Task: estimate the PET-OMat-S (machine-learned potential) result for Be3ZnMg2As3H3 (R3) (remark: doubtful: the cell and its end members may not have kept one structure).
Answer: mixing enthalpy with respect to P3m1 MgBeAsH and P3m1 ZnBeAsH 1.915 meV atom⁻¹